First-principles data

| compound | case | functional | ΔS$_{r}$(T = 298 K, P = 1 bar) [J/(mol K)] | ZPE correction to ΔH$_{rxn}$ [kJ mol⁻¹] |
|---|---|---|---|---|
| HfF$_{4}$ + SiH$_{2}$I$_{2}$ → HfF$_{3}$I + SiH$_{2}$FI (gas-phase ligand exchange) | - | ωB97X-D3(BJ) | 16.2 | 1.9 |
| gas-phase abstraction Rh(EtCp)(cod) + OH → Rh(cyclo[C(CH2CH2)CHCHCHCH])(cod) + H2O | cod: 1,5-cyclooctadiene | ωB97X-D3(BJ) | 17.4 | -6.6 |
| gas-phase oxidative addition Ir(hfac)(CO) + Si$_{2}$H$_{6}$ → Ir(SiH$_{3}$)$_{2}$(hfac)(CO) | hfac: hexafluoroacetylacetonate | ωB97X-D3(BJ) | -161.8 | 7.7 |
| BBr$_{3}$ + SiCl$_{4}$ → BBr$_{2}$Cl + SiBrCl$_{3}$ (gas-phase ligand exchange) | - | ωB97X-D3(BJ) | 20.7 | 0.1 |